| Formula | Space group | Functional | Result |
|---|---|---|---|
| CsNaHg2F8 | P-1 | r2SCAN | Bader partial charge averaged over Cs sites 0.95 e; Bader partial charge averaged over Na sites 0.92 e; Bader partial charge averaged over Hg sites 1.59 e; Bader partial charge averaged over F sites -0.63 e |
| NaCrPu2N4 | Cmcm, #63 | r2SCAN | Bader partial charge averaged over Na sites 0.87 e; Bader partial charge averaged over Cr sites 1.48 e; Bader partial charge averaged over Pu sites 1.93 e; Bader partial charge averaged over N sites -1.55 e |
| La5Sc2Mg | I4mm | r2SCAN | Bader partial charge averaged over La sites -0.04 e; Bader partial charge averaged over Sc sites 0.23 e; Bader partial charge averaged over Mg sites -0.27 e |
| Li3TiV2O6 | P-1, #2 | r2SCAN+U | Bader partial charge averaged over Li sites 0.90 e; Bader partial charge averaged over Ti sites 2.29 e; Bader partial charge averaged over V sites 1.70 e; Bader partial charge averaged over O sites -1.40 e |
| Rb4Ce3SbSe8 | R-3m, #166 | r2SCAN+rVV10 | Bader partial charge averaged over Rb sites 0.79 e; Bader partial charge averaged over Ce sites 1.81 e; Bader partial charge averaged over Sb sites 1.09 e; Bader partial charge averaged over Se sites -1.21 e |
| SrLaPd | Cmcm, #63 | r2SCAN+rVV10 | Bader partial charge averaged over Sr sites 0.78 e; Bader partial charge averaged over La sites 0.72 e; Bader partial charge averaged over Pd sites -1.50 e |
| DyGa | Cmcm, #63 | r2SCAN | Bader partial charge averaged over Dy sites 1.44 e; Bader partial charge averaged over Ga sites -1.44 e |
| NaAm5Se8 | I-4 | r2SCAN+rVV10 | Bader partial charge averaged over Na sites 0.86 e; Bader partial charge averaged over Am sites 1.59 e; Bader partial charge averaged over Se sites -1.10 e |
| FeN | F-43m | r2SCAN | Bader partial charge averaged over Fe sites 1.43 e; Bader partial charge averaged over N sites -1.43 e |
| Ba2ZnTeO6 | R-3m, #166 | r2SCAN | Bader partial charge averaged over Ba sites 1.62 e; Bader partial charge averaged over Zn sites 1.37 e; Bader partial charge averaged over Te sites 3.39 e; Bader partial charge averaged over O sites -1.34 e |
| PbHoCuSe3 | Pnma, #62 | r2SCAN | Bader partial charge averaged over Pb sites 1.07 e; Bader partial charge averaged over Ho sites 1.86 e; Bader partial charge averaged over Cu sites 0.30 e; Bader partial charge averaged over Se sites -1.08 e |
| CsGd(SeO4)2 | P-3 | r2SCAN | Bader partial charge averaged over Cs sites 0.92 e; Bader partial charge averaged over Gd sites 2.31 e; Bader partial charge averaged over Se sites 3.02 e; Bader partial charge averaged over O sites -1.16 e |